Compound; System; Method; Remark; Result
tetragonal (P42/nmc) HfO2 with Y on 12.5% of the cation sites, Ti on 6.25% of the cation sites and compensating vacancies on 3.12% of the O sites; stress-free, one quasi-random Hf26Y4Ti2O62 cell; DFT (LDA); "the same calculation in r2SCAN+rVV10 missed its lab check; the tetragonal cell is distorted, and is tetragonal only on average"; "⟨ε^S⟩, static relative permittivity 29.0; lowest principal static dielectric constant at constant strain 26.1; intermediate principal static dielectric constant at constant strain 30.2; highest principal component of the static clamped-strain permittivity 30.7"
indium-doped HfO₂ in the polar Pca2_1 phase, In on 6.25% of cation sites with compensating V_O on 1.56% of O sites; (111) thin film under -2% epitaxial strain, equal biaxial, one Hf₃₀In₂O₆₃ SQS supercell, single-domain, Cartesian 1 along the longest lattice vector of the polar cell, 3 along +P with fluorite as the zero of polarization; DFT (LDA); not checked against measurements; "e33 piezoelectric coefficient -1.63 C/m²; e31 piezoelectric coefficient -0.91 C/m²; e32 piezoelectric coefficient -1.27 C/m²; e15 piezoelectric coefficient 0.00 C/m²; e24 piezoelectric coefficient 0.73 C/m²"